formula, space group, system, theory, specific surface energy [J/m²]
cubic PdPtSc2, Fm-3m, "(110) face, 6.9 Å film", SevenNet-l3i5 (machine-learned potential), 0.8